Computed values

Ca2Ga3Pd4Sb (#115), neutral vacancy on the Ca sublattice (V_Ca), 30-atom supercell by r2SCAN -> average outward displacement of the defect's nearest neighbors -0.010 Å, largest displacement magnitude among host-lattice atoms 0.089 Å
Au2PdTi (#59) by EAM (force field) -> Hill shear modulus 31.51 GPa, modulus of elasticity (Hill average) 88.27 GPa, Voigt-Reuss-Hill Poisson ratio ν_VRH 0.401, aggregate compressional wave velocity VP 3.761 km/s, polycrystalline transverse sound velocity 1.531 km/s, elastic Debye temperature θD 200.9 K
ordered Hf0.5Zr0.5SSe, 2D sheet by SCAN -> VBM depth below vacuum 6.3 eV
Sb2S3 (antimony(III) sulfide), 2D sheet by LDA -> harmonic average of the effective mass of holes over crystal directions 1.192 mₑ
Bi3SbTe6 (P21/m) by PBEsol -> min. optical phonon freq. at Γ (imag. as negative) 16.22 cm⁻¹
HfPt6Al (P4/mmm) by HSE06 -> average volume per atom 15 Å^3/atom
L10 IrNb by rVV10 -> mean density of states in a window of roughly ±0.2 eV centred on EF 0.806 states/eV per atom, average electron speed at the Fermi level 6.253 10⁵ m/s
InRu4Sc5 (#123), (101) surface, slab thickness = 12.6 Å by MACE-MPA-0 (machine-learned potential) -> surface energy per unit area 1.9 J m⁻²
Al4Co3Mn (#123), neutral vacancy on the Al sublattice (V_Al) (14-fold site), 32-atom supercell by r2SCAN (remark: doubtful) -> maximum spin magnetic moment on a single atom 3.051 μB
MoNiAu2 (P4mm), (110) surface, 7.8 Å film by PET-OMat-S (machine-learned potential) -> surface energy per unit area 1.5 J m⁻²
NbNiP2 (#194), substitutional W on the Nb site (W_Nb), site fraction 1/8 by r2SCAN-L -> mean density of states in a window of roughly ±0.4 eV centred on EF 0.392 states/eV per atom
MgHg2Hf3Ti3Ag3 (Cmm2) by PBEsol -> enthalpy of formation -0.1 eV/atom
MgPb2SnSe4 (P-1) by HLE16 -> calculated maximum bandgap in the neighbourhood of the Fermi energy 1.269 eV, calculated highest occupied to lowest unoccupied eigenvalue gap 1.269 eV
HfNbZn2 (#123), substitutional Sc on the Hf site (Sc_Hf), site fraction 1/8 by r2SCAN -> a-axis lattice constant 4.148 Å, length of lattice vector c 3.896 Å, ⟨d⟩ from the doped site to its 12 NNs 2.876 Å, lattice volume change on a per-atom basis 0.101 %
WSSe (Pnma), sheet, 1 layer by rev-vdW-DF2 -> me* 0.31 mₑ
Mo4ReS8Se2 (#8), 2D sheet, 1L by r2SCAN+D3(BJ)+SOC (remark: doubtful: it includes the strain energy of another functional's geometry) -> enthalpy of formation -0.8 eV/atom